{"compound": "PtNbGe", "space_group": "Pnma, #62", "method": "PET-OMAD, quasi-harmonic to first order (on a structure that the potential relaxed and DFT didn't)", "orientationally averaged coefficient of linear thermal expansion α at 300 K from a machine-learned interatomic potential [ppm/K]": 11.2, "average Grüneisen parameter at 300 K from a machine-learning potential": 2.49, "MLIP-predicted coefficient of thermal expansion α_a at 300 K [ppm/K]": -19.6, "α_b (300 K, MLIP) [ppm/K]": 41.4, "thermal expansion coefficient along the c axis at 300 K from a machine-learned potential [ppm/K]": 11.8}
{"compound": "InCsSBr₂", "space_group": "Cm, #8", "method": "r²SCAN+rVV10", "E_form [eV per atom]": -1.35}
{"compound": "GaMgF₃", "space_group": "R3m, #160", "method": "r2SCAN", "net magnetization [μB per atom]": 0.00}
{"compound": "ScBr₃ (scandium(III) bromide)", "space_group": "P6₃/mcm, #193", "method": "r²SCAN+rVV10", "mass density [g/cm^3]": 3.79, "decomposition energy (negative if stable) [meV atom⁻¹]": 61, "E_coh per atom [eV per atom]": 4.06, "measured": "ScBr3 (R-3): density = 3.914 g/cm³, cohesive energy = 3.68 eV per atom (heats of formation)"}